crystal; symmetry; functional; 400–700 nm absorption cross section per volume of a sphere in water in the small-particle limit [μm²/μm³]; 700–1350 nm absorption cross section per volume of a sphere in water in the small-particle limit [μm²/μm³]
Mg4PdCu3; P4/mmm, no. 123; DFT (r2SCAN); 19; 2.2
Ba2CoCuN; P4/mmm, no. 123; DFT (r2SCAN); 20; 10
MnNi3Ga2; P4/mmm, no. 123; DFT (r2SCAN); 21; 6.3
ZrTa2Ir2Ga2; R-3m, no. 166; DFT (r2SCAN); 10; 5.0
NiPt2; Immm, no. 71; DFT (r2SCAN); 14; 3.0
Ho3Rh9Sn3Si2; P-62m, no. 189; DFT (r2SCAN); 16; 4.5
SrPt2Zn5; Immm; DFT (r2SCAN); 23; 3.9
SrPd2Sn; R-3m, no. 166; DFT (r2SCAN); 37; 3.8
Ca2Ni4Ge3As; P4mm; DFT (r2SCAN); 20; 9.8
PdCu2Au6; C2/m; DFT (r2SCAN); 25; 4.1
SrCaCuGa; Amm2, no. 38; DFT (r2SCAN); 34; 6.5
Sr3Pt7Al2; R-3m, no. 166; DFT (r2SCAN); 20; 4.7
Ni7Ge4; Imm2; DFT (r2SCAN); 21; 5.4
PdAuSe4; C2/m, no. 12; DFT (r2SCAN); 14; 2.8
ordered Ta0.75Nb0.25V2; P3m1, no. 156; DFT (r2SCAN); 9.3; 3.0
Y6GaTe5; C2/m, no. 12; r2SCAN+rVV10; 17; 14
Ra3Bi2MgO9; P-3m1, no. 164; DFT (r2SCAN); 5.8; 3.8
Sr2InAs2; Cmc21; r2SCAN+rVV10; 8.7; 4.2
WMoTeSeS2; P3m1; r2SCAN+rVV10; 5.3; 0.99
HfPd5Si; P4/mmm, no. 123; DFT (r2SCAN); 10; 2.7
YMg11Pt; C2/m; DFT (r2SCAN); 14; 3.6
Pd5In; Cmmm, no. 65; DFT (r2SCAN); 19; 3.9
Ta2CrAl3; R-3m; DFT (r2SCAN); 12; 4.4
CaNi4Bi12; Im-3, no. 204; r2SCAN+rVV10; 12; 3.5
Sc3Cu2Ga2; Immm; DFT (r2SCAN); 24; 5.3
strontium cobaltite; R-3m, no. 166; r2SCAN+U; 46; 8.9
ordered BaPd3As0.5P0.5; R-3m, no. 166; DFT (r2SCAN); 19; 7.1
PtAu2; R-3m, no. 166; DFT (r2SCAN); 20; 4.2
AgSe; Cmcm, no. 63; r2SCAN+rVV10; 14; 18
Ba2Sr3Pd2; C2/m, no. 12; DFT (r2SCAN); 37; 7.8
FrNbTe3; P63mc, no. 186; r2SCAN+rVV10; 15; 7.7
Zr6In2ON; I4/mmm, no. 139; DFT (r2SCAN); 12; 6.8